DFT results

rev-vdW-DF2 gives the band of the C-C stretch of CH3 bonded to C (mixed with the rock of CH3 bonded to C; one mode per cell) at the reacting site before the step O-H* + O-Ru(EtCp)* → (O)2Ru* + EtCpH (earlier: Ru(EtCp)(dmpd) binds at O-H and loses dmpd as Hdmpd; dmpd = 2,4-dimethylpentadienyl) on amorphous SiO2 slab bearing 4.1 OH per square nanometer of surface (lateral cell size 1.5 nm²) (remark: one small patch, and a learned potential made the glass) an avg. bond length (stretching bonds) of 1.530 angstrom. r2SCAN+rVV10 gives the band of the less bonded N-H stretch of hydrogen-bonded NH2 bonded to Hf and Si (one mode per cell) at the reacting site before the step N-HfCl3* + NH3 → N-HfCl2(NH2)* + HCl (earlier: HfCl4 binds at N-H and loses Cl as HCl) on β-Si3N4(0001) functionalized with NH2 at 6.0/nm² and NH at 6.0/nm² (lateral cell size 1.5 nm²) an avg. bond length (stretching bonds) of 1.017 angstrom, a Cartesian force constant of the bonded pair projected onto the bond axis of 39.4 eV/Å² and a H···Cl hydrogen-bond length of 2.51 angstrom. DFT-PBEsol predicts that the band of the O-H stretch of OH bonded to Si (one mode per cell) at the reacting site after the step H2O(g) → OH* + H* (at two bonded surface atoms (bare Si and bare Si)) on otherwise H-passivated (110) surface of Si (lateral cell size 1.3 nm²) (remark: the product may have lower forms) has an avg. bond length (stretching bonds) of 0.978 angstrom.